wurtzite gallium(III) nitride, defect pair of the N vacancy and substitutional Fe on the Ga site, charge +1, spin 5/2, about Cs symmetry, nucleus: N with 1 Fe at 1.94 Å and 3 Ga at 1.95 to 1.96 Å, 1.94 Å from the atom with the most spin; r²SCAN on HSE06 geometries; ¹⁴N nuclear quadrupole coupling constant: -0.54 MHz; spin density integrated over the atom's Voronoi cell: 0.194 electrons
free-standing Hf0.5Zr0.5O2 slab (parent phase: antipolar orthorhombic Pbca, orientation: (001), cation layers: 6), Miller indices referred to a 10.0 × 5.2 × 5.1 Å cell, alternating Hf and Zr planes, under +1.5% biaxial strain, clean surfaces; one-shot HSE06 on r²SCAN+rVV10 orbitals and geometries (remark: not checked against measurements; the k-mesh can miss a band edge); two-surface average ionization energy (IE): 8.84 eV; Eea averaged over the two sides: 3.48 eV; calculated bandgap energy (counting any surface states): 5.36 eV
gaseous SiH3(iPr-amd), name: (N,N'-diisopropylacetamidinato)silane; ωB97X-D3(BJ); smallest H–Si–N bond angle: 83 deg; maximum bond angle θ(H-Si-N): 162 deg; nitrogen–silicon–nitrogen angle: 59 deg
h-Al2Ti, with lattice parameters ordered a < b; DFT-r2SCAN (remark: not checked against measurements); total Fermi surface area, summed over both spins: 16.3 Å⁻²; average Fermi velocity: 4.97 ×10⁵ m/s; N(EF): 0.364 states/(eV atom)
free-standing ZrO2 slab (parent phase: antipolar orthorhombic Pbca, orientation: (100), cation layers: 6), indices for (a, b, c) = (10.1, 5.3, 5.1) Å, 1 NH3(ads) per 27 Å² on each side; r²SCAN+rVV10 (remark: not checked against measurements); cation-plane spacing d(1–2), numbered from the outermost plane, mean of top and bottom: 2.282 angstrom; cation-plane spacing d(2–3), numbered from the outermost plane, mean of top and bottom: 2.713 angstrom; cation-plane spacing d(3–4), numbered from the outermost plane, mean of top and bottom: 2.320 angstrom
gaseous POCl3, name: phosphoryl chloride; ωB97M-V without VV10//ωB97X-D3(BJ) (remark: not checked against measurements); static electronic polarizability (αxx + αyy + αzz)/3: 9.97 Å^3
bare (110)-oriented molybdenum surface, ordered monolayer of the thiol C6H6S (R-SH → RS* + ½ H2, R = phenyl), packing density 4.77 molecules/nm², 2 per supercell; BEEF-vdW on rev-vdW-DF2 geometries (remark: this kind of calculation missed its lab check; such changes were mostly too negative); Φ_coated − Φ_uncoated: -1.58 eV
2-atom Ru cluster on θ-TaN(0001) with a full layer of NH in the sites of the next N, before reaction with the surface; RPBE (remark: the same calculation in r2SCAN+rVV10 missed its lab check; rests on an intact structure that is metastable against reacting with the surface; an idealized termination; the flat form isn't level); energy of the heaped or upright form less the flat-lying form: -0.77 eV
isolated neutral Y–Cd atom pair, lowest electronic state located, positive if the negative end points away from Cd; scalar-relativistic r²SCAN; dipole moment at a separation of 0.3 Å: -0.50 D; dipole moment at a separation of 0.35 Å: -2.57 D; dipole moment at a separation of 0.4 Å: -0.83 D; dipole moment at a separation of 0.45 Å: -0.92 D; dipole moment at a separation of 0.5 Å: -1.96 D; dipole moment at a separation of 0.6 Å: -3.09 D
exchange reaction WF6(g) + Al(CH3)3(g) → W(CH3)F5(g) + Al(CH3)2F(g); transition-state theory with Eckart tunneling on r²SCAN-D4//ωB97X-D3(BJ) (remark: not checked against measurements); log₁₀[k∞(100 °C)/(cm³ molec⁻¹ s⁻¹)]: -16.5; log₁₀[k∞(200 °C)/(cm³ molec⁻¹ s⁻¹)]: -16.1; log₁₀[k∞(300 °C)/(cm³ molec⁻¹ s⁻¹)]: -15.8; log₁₀[k∞(400 °C)/(cm³ molec⁻¹ s⁻¹)]: -15.6
aqueous conversion of [Ge(C3H3O4)(OH)3] (tetrahedral, singlet, ligand bound by 1 carboxyl O, protonated at carboxyl O) to [Ge(C3H2O4)(OH)2(H2O)2] (octahedral, singlet, ligand bound by 2 carboxyl O), balanced by liquid water; ligand, in any protonation state: malonate; ωB97M-V/SMD//B3LYP-D4 with no outer waters (remark: not checked against measurements); standard ΔG at 25 °C: 23.3 kJ/mol
amorphous indium gallium zinc oxide with an atomic ratio of In:Ga:Zn = 2:1:1, O atom (bonded to 1 In and 2 Ga; 3.27 Å from the defect) at an O vacancy holding one H (charge +1; as H on metal; the missing O was bonded to 1 In and 2 Ga; nearest metals Ga at 1.8 Å, In at 2.0 Å, Ga at 2.7 Å, Zn at 3.2 Å and In at 3.3 Å); DFT-r2SCAN (remark: such values missed their lab check; a learned potential made the glass; the sign means little, as η is near 1); C_Q(¹⁷O): -5.13 MHz; ηQ: 0.92
h-AlN (layers fixed flat) with 8.33% B on the cation sublattice in fully substituted c-axis columns, supercell of Al44B4N48, σij = 0 for all components; r²SCAN+rVV10; V/N_cation: 18.82 Å^3; c/a lattice parameter ratio: 1.304
Cl transfer from Al(N(CH3)2)2Cl* to the Al/Rh-terminated RhAl(110) surface to give Al(N(CH3)2)2* and Cl*; RPBE//rev-vdW-DF2 (remark: this method puts whole depositions too far uphill); reaction energy at infinite separation of the adsorbed species: 0.23 eV
borosilicate glass with four B to 15 Si (modelled as Si30B8O72), reaction B-O + HF → B-F + H-O of one molecule with one B-O bond, at one 1.36 Å bond picked as typical, with the attacked B bonded to 3 O, and the leaving O to 1 B and 1 Si at an angle of 145° to the bond; r²SCAN+rVV10 (remark: not checked against measurements; the glass is a bond-switching model); energy of the pre-reaction complex relative to the gas-phase molecule and the bare glass: -0.48 eV
clean GaAs(001) with the c(4×4)β reconstruction, reaction Zn(CH3)2(g) → ZnCH3* + CH3* (dissociative adsorption) at the two atoms of one dimer (bare As and bare As), the block's central dimer, A_cell = 1.28 nm²; rev-vdW-DF2//r²SCAN+rVV10 (remark: not checked against measurements); ΔE_ads before reaction (negative if bound): -0.39 eV
amorphous In-Zn oxide (In:Zn = 1:3), O atom (bonded to 1 In and 4 Zn; to 1 In and 3 Zn without the defect; 3.77 Å from the defect) at an O vacancy holding one H (charge +1; as H on metal; the missing O was bonded to 2 In and 2 Zn; nearest metals In at 2.1 Å, Zn at 2.2 Å, In at 2.5 Å, Zn at 2.7 Å and Zn at 2.7 Å); LAK on r²SCAN geometries (remark: such values missed their lab check; a learned potential made the glass); C_Q(¹⁷O): 3.43 MHz
the aqueous reaction H2O2 + In(OH)2(OInF(OH)(H2O))(H2O) → InF(OH)(OOH)(H2O) + In(OH)3(H2O), undissociated molecules at 1 mol/L in pure water, no explicit solvent; ωB97M-V/C-PCM//B3LYP-D4 (remark: checked against only a few measurements); reaction free energy at 25 °C: 54.6 kJ/mol
amorphous SiO2 with 4.1 OH per nm², etch step (*O)2SiF2 + HF(g) + H2O(g) → (*O)SiF3 + *OH + H2O(g) (HF breaking the Si-O back bond, with H2O as the proton's relay), at a site where one Si atom starts bonded to F at 1.58, F at 1.58, O at 1.59, O at 1.61 Å, 1.45 nm² cell; transition-state theory on RPBE//r²SCAN+rVV10 (remark: r2SCAN+rVV10 missed its lab check on barriers; one patch of a glass that a learned potential made; one site of one small amorphous model; the products lie above the transition state; the reference surface relaxed to a lower form; the surface is metastable, as it has a lower form); log10 of the kinetic constant in s⁻¹ for the adsorbed molecule passing over the barrier at 25 °C: -5.9; log10 of the kinetic constant in s⁻¹ for the adsorbed molecule passing over the barrier at 250 °C: 1.4; log10 of the kinetic constant in s⁻¹ for the adsorbed molecule passing over the barrier at 600 °C: 5.3
Cu2O(100) surface bearing 5.6 bridging OH groups per nm², representing the native oxide of copper, reaction O-H* + Si(nPr)(OMe)3 → O-Si(nPr)(OMe)2* + MeOH (Si(nPr)(OMe)3 = trimethoxy(propyl)silane), 1.43 nm² supercell, gas pressure 10 Pa; transition-state theory on rev-vdW-DF2//r²SCAN+rVV10 (remark: not checked against measurements); Ea for desorption of the gaseous product (Arrhenius, 250 °C): 0.41 eV; log10 of the first-order rate constant for desorption of the gaseous product in s⁻¹ at 250 °C: 12.5
gas-phase reaction TeHCl → Te + HCl; PBE0-D3(BJ) (remark: not checked against measurements; the products need a change of spin); ΔH‡ (298 K), one step: 154.9 kJ/mol; activation entropy ΔS‡ at T = 298 K and p = 1 bar for a single step: 0 J/(mol K)
pristine Si0.5Ge0.5(100) with buckled dimers in a p(2×2) arrangement, Al atom (in C2H6Al; bonded to 2 C, and to Ge and Si of the surface) of reacted AlMe3 (split into C2H6Al (on Ge and Si) and CH3 (on Si)), coverage 0.82 × 10¹⁴ cm⁻²; r²SCAN+rVV10 (remark: one random arrangement of the alloy; other products may be lower); Al-C bond length (min): 1.94 angstrom; Al-C bond length (max): 2.28 angstrom; adsorbate–substrate bond distance d(Al–Ge): 2.40 angstrom; adsorbate–substrate bond distance d(Al–Si): 2.55 angstrom; height h above the top non-H atom of the adsorbate-free slab: 0.6 angstrom
bare W(110), reaction Ru(tmm)(CO)3 → Ru(tmm)(CO)2* + CO* (Ru(tmm)(CO)3 = tricarbonyl(trimethylenemethane)ruthenium) at a full inhibitor layer of 3-hexyne (bound by hexyne → C6H9* + ½ H2; 3.4 per nm²), 1.48 nm² cell, gas at 10 Pa; transition-state theory on rev-vdW-DF2//r²SCAN+rVV10 (remark: not checked against measurements; a higher saddle may lie on the way; with estimated vibrations); log10 of the net turnover frequency in s⁻¹ at 150 °C, neglecting competing reactions: -30.8; log10 of the net turnover frequency in s⁻¹ at 250 °C, neglecting competing reactions: -25.6; log10 of the net turnover frequency in s⁻¹ at 350 °C, neglecting competing reactions: -22.0
c-boron nitride, N antisite on the B site, lowest-energy structure taken separately for each charge; DFT-HSE06 (remark: not checked against measurements); ΔEf (q = +1, EF = E_VBM) at a hydrostatic volume change ΔV/V0 = -1.5%: 51 meV; ΔEf (q = +1, EF = E_VBM) at a hydrostatic volume change ΔV/V0 = +1.5%: -52 meV; E_f(ε) − E_f(0) for charge state q = +1 with EF at the VBM, biaxial strain ε = -2% in the (001) plane, most favorable orientation: 202 meV; E_f(ε) − E_f(0) for charge state q = +1 with EF at the VBM, biaxial strain ε = +2% in the (001) plane, most favorable orientation: 65 meV; formation enthalpy change of the defect in charge state +1 with uniaxial loading along [110] to -1% strain, preferred orientation, Fermi energy at the valence-band edge: 4 meV; formation enthalpy change of the defect in charge state +1 with uniaxial loading along [110] to +1% strain, preferred orientation, Fermi energy at the valence-band edge: -57 meV
a-HfO2 (6.7 OH/nm²), reaction O-H* + HfI4 → O-HfI3* + HI at a full inhibitor layer of butanethiol (bound by BuSH + OH* → C4H9S* + H2O; 3.3 per nm²), less one molecule per cell,, lateral cell area: 1.19 nm²; rev-vdW-DF2//r²SCAN+rVV10 (remark: not checked against measurements; one patch of a glass that a learned potential made; the separated products may be too high); E(separated products) − E(separated reactants): -0.44 eV
polar orthorhombic (Pca21) Hf0.5Zr0.5O2 with Ge on 3.12% of the cation sites and uncompensated vacancies on 1.56% of the O sites, stress-free, one quasi-random Zr16Hf15GeO63 cell, single domain, axis 1 the long one and 3 along the polarization as counted from fluorite; DFT (LDA) (remark: not checked against measurements); e33: -1.63 C m⁻²; e31: -1.20 C m⁻²; e32: -1.56 C m⁻²; e15: -0.32 C m⁻²; e24: 0.72 C m⁻²
amorphous Si3N4 with 4.3 NH2 and 4.3 NH per nm², reaction Ru(PhEt)(Et-chd) → Ru(PhEt)* + Et-chd (Ru(PhEt)(Et-chd) = (1-ethyl-1,4-cyclohexadiene)(ethylbenzene)ruthenium) at a full inhibitor layer of butanal (bound by butanal → C4H8O*; 0.9 per nm²), 1.16 nm² cell; r²SCAN+rVV10 (remark: not checked against measurements; from a constrained structure, not a true saddle; its edge-sharing tetrahedra may be unusually reactive; one patch of a glass that a learned potential made; the slab has a lower form); apparent activation energy relative to the separated reactants: 0.71 eV; activation barrier from the adsorbed state: 1.76 eV; ΔETS, inhibited minus uninhibited surface, each at its best site: -0.37 eV
one added water molecule (whole or as two hydroxyls) in amorphous In-Zn oxide (In:Zn = 1:2), at a site beside a void where it rests at charge 0 as two hydroxyls, with O bonded to Zn at 2.07 Å, Zn at 2.09 Å, In at 2.19 Å, and O bonded to Zn at 2.17 Å, In at 2.20 Å, Zn at 2.21 Å; HISS (remark: a learned potential made the glass; not checked against measurements, and a related check on crystals missed; one site in one model); ΔE(molecule → 2 OH): -0.71 eV
amorphous indium gallium zinc oxide with an atomic ratio of In:Ga:Zn = 3:1:2, Zn atom (bonded to 4 O; 2.37 Å from the defect) at an O vacancy holding two H (charge +2; as one H on metal and a hydroxyl; the missing O was bonded to 1 In, 1 Ga and 2 Zn; nearest metals Zn at 1.7 Å, Ga at 2.0 Å, Zn at 2.1 Å, In at 3.0 Å and Ga at 3.4 Å); HSE06 on r²SCAN geometries (remark: such values missed their lab check; a learned potential made the glass; includes a lasting rearrangement of the glass); ⁶⁷Zn quadrupolar coupling constant C_Q: -23.2 MHz
bare (111)-oriented iridium surface, surface Ir atom (bonded to H and 9 Ir, and to Si of the adsorbate; 0.2 Å above the adsorbate-free surface's top heavy atom) beside reacted SiHCl3 (split into Cl2Si (on Ir), H (on Ir) and Cl (on Ir)), coverage 0.98 × 10¹⁴ cm⁻²; PBEsol ΔSCF on r²SCAN+rVV10 geometries (remark: its lab check passed, but had no case like this; other products may be lower); Ir 4f7/2 core-level binding energy (CLBE, Fermi-level reference, aligned to one measured peak): 60.73 eV; Ir 4f7/2 binding energy shift relative to the substrate peak: -0.07 eV
amorphous Ga-Zn mixed oxide with a molar Ga-to-Zn ratio of 2:1, O atom (bonded to 1 Ga and 3 Zn; 2.96 Å from the defect) at an O vacancy (charge +2; the missing O was bonded to 1 Ga and 2 Zn; nearest metals Ga at 1.9 Å, Zn at 2.9 Å, Ga at 2.9 Å, Zn at 3.0 Å and Zn at 3.1 Å); HSE06 on r²SCAN geometries (remark: such values missed their lab check; a learned potential made the glass); C_Q(¹⁷O): 4.78 MHz
amorphous indium gallium zinc oxide with an atomic ratio of In:Ga:Zn = 1:2:1, O atom (bonded to 3 In; 2.90 Å from the defect) at an O vacancy holding two H (charge +2; as one H on metal and a hydroxyl; the missing O was bonded to 1 In, 2 Ga and 1 Zn; nearest metals Ga at 1.7 Å, Ga at 2.2 Å, In at 2.4 Å, Zn at 2.5 Å and Zn at 3.6 Å); LAK on r²SCAN geometries (remark: such values missed their lab check; a learned potential made the glass); C_Q(¹⁷O): 5.09 MHz